Computed values

formula & symmetry & theory & L* & a* value & yellowness (b*) & CIELAB chroma \\
\hline
Ba2RuAgN & P4/mmm & r2SCAN+rVV10 & 75 & 2 & 3 & 3 \\
RhZnGa4 & I4/mcm, tetragonal & r2SCAN meta-GGA & 78 & 2 & -1 & 3 \\